Simulation summary

Formula, Symmetry, Case, Method, Remark, Theoretical band-gap energy [eV]
MgSn2S2Se, I4mm, -, M06-2X, -, 2.40
HfSeTe, Immm, at 4.5 GPa, HSE06+D3(BJ), doubtful, 0.50
ZrHf3N4, Cmmm, -, DFT-HSE06, -, 0.00
Sr2ZnO3, P-3m1, on the lattice of Ca2ZnO3, DFT (LDA), -, 3.02